Computed values

We ran AM05 on KNaZrCl6 in I-4 and found that its volume is 29.6 Å³/atom.
When ordered Hf0.5Ti0.5B2 in P6/mmm is calculated with DFT (LDA), the volume is 8.8 Å³/atom.
We ran MACE-MPA-0 (machine-learned potential) on Mo2TiSi3 in Amm2 (uniaxial strain ∥ [010]: +0.75%) and found that its volume is 14.2 Å³/atom.
We ran DFT (LDA) on ZnGa2GeN4 in Pmm2 and found that its volume is 11.2 Å³/atom.
When ordered Al0.75Ga0.25N in P-43m is calculated with DFT-PBEsol, the volume is 10.7 Å³/atom.
When ScAu4 in I4/m is calculated with LAK, the volume is 19.1 Å³/atom.
When TiMoRu2 in Cmcm is calculated with DFT-PBEsol, the volume is 14.3 Å³/atom.
When Mn2PtB2 in Cmmm is calculated with MACE-MPA-0 (machine-learned potential) (remark: doubtful: it relaxed to a cell whose proportions differ from the given one's by over 8%), the volume is 9.7 Å³/atom.
We ran DFT-PBEsol on NbMoSi4 in C2/m (P = 1.5 GPa) and found that its volume is 13.8 Å³/atom.
When PbTiSe3 in P4mm is calculated with PET-OMAD-S (machine-learned potential) (remark: doubtful: it relaxed to a cell whose proportions differ from the given one's by over 8%), the volume is 26.2 Å³/atom.
We ran MACE-MPA-0 (machine-learned potential) on Lu6As2PSb3 in C2/m and found that its volume is 25.1 Å³/atom.
When Be2SeS in Cmmm is calculated with DFT-PBEsol, the volume is 16.2 Å³/atom.
We ran PET-OMat-S+D3(BJ) (machine-learned potential) on RhInBr6 in C2 and found that its volume is 28.8 Å³/atom.
When TiAgAl5 in P4/mmm is calculated with EAM (force field), the volume is 18.5 Å³/atom.
When Ag2TlBiCl6 in R3 (+2% biaxial strain parallel to (0001)) is calculated with r²SCAN+SOC, the volume is 28.6 Å³/atom.
We ran DFT-PBEsol on Cu4Sn in I4/m (-0.8% biaxial strain parallel to (001)) and found that its volume is 13.2 Å³/atom.